Calculated properties

[rev-vdW-DF2//r²SCAN+rVV10] amorphous SiO2 with 4.1 OH per 100 Å² of surface, reaction AlH3(NMe3) → AlH3* + NMe3 (AlH3(NMe3) = trihydrido(trimethylamine)aluminium), slab cell with a surface area of 1.45 nm² (remark: r2SCAN+rVV10 missed its lab check on barriers; one patch of a glass that a learned potential made; the saddle may be that of another motion; the slab has a lower form): energy barrier with respect to the adsorbed state = 0.90 eV, ETS relative to the separated reactants = -0.24 eV
[r²SCAN+rVV10] clean W(110), reaction AlEt3 → AlEt2* + Et* (AlEt3 = triethylaluminium) at a full inhibitor layer of aniline (bound by aniline → C6H6N* + ½ H2; 2.7 per nm²), less one molecule per cell,, slab cell with a surface area of 1.48 nm²: r‡(Al–C) for the reacting atoms = 2.41 Å, r‡(Al–W) for the reacting atoms = 2.81 Å, r‡(C–W) for the reacting atoms = 3.24 Å
[transition-state theory on HSE06-D3(BJ)//r²SCAN+rVV10] amorphous HfO2 with 6.7 OH per 100 Å² of surface, reaction O-H* + Hf(OiPr)4 → O-Hf(OiPr)3* + iPrOH (Hf(OiPr)4 = tetraisopropoxohafnium) at a full inhibitor layer of bis(dimethylamino)dimethylsilane (bound by SiMe2(NMe2)2 + H* → SiC4H12N* + C2H7N; 1.7 per nm²), less one molecule per cell,, 1.19 nm² slab cell, gas phase at 10 Pa (remark: not checked against measurements; one patch of a glass that a learned potential made; with estimated vibrations): log10 of the backward rate constant (s⁻¹) at 250 °C = 7.6, Arrhenius activation energy for desorption of the gaseous product at 250 °C = 0.58 eV, log10(k_des/s⁻¹) of the gaseous product at 250 °C = 11.8, log10 of the reaction probability per impingement at T = 250 °C = 0.0
[r²SCAN+rVV10] bare TiN(100), bis(ethylcyclopentadienyl)ruthenium adsorbed on a full inhibitor layer of 2,2,6,6-tetramethyl-3,5-heptanedione (enol) (bound by Hthd → C11H19O2* + ½ H2; 1.7 per nm²), 1.78 nm² cell (remark: its electronic state is in doubt): shortest intermolecular H···H contact (molecule to inhibitor) = 2.22 Å, Ru height of the precursor above the pristine layer's top heavy atom = 2.3 Å, net Bader charge of the adsorbed molecule = 0.01 e
[transition-state theory on optB88-vdW//r²SCAN+rVV10] clean Ru(0001), reaction MoOCl4 → MoOCl3* + Cl*, 1.01 nm² slab cell, gas phase at 10 Pa (remark: r2SCAN+rVV10 missed its lab check on sticking probabilities; a lower, reacted state exists; an upper limit; no saddle was found): log10 of the reaction probability per impingement at T = 250 °C = 0.0
[transition-state theory on optB88-vdW//r²SCAN+rVV10] bare Cu(111), HfCl4 adsorbed on a full inhibitor layer of methanesulfonic acid (bound by MeSO3H → CH3SO3* + ½ H2; 5.4 per nm²), 1.48 nm² cell, gas at 10 Pa (remark: not checked against measurements; the reference layer relaxed to a lower form; with estimated vibrations): log₁₀ of the equilibrium fractional surface coverage of the undissociated molecule at 250 °C, reactions excluded = -2.6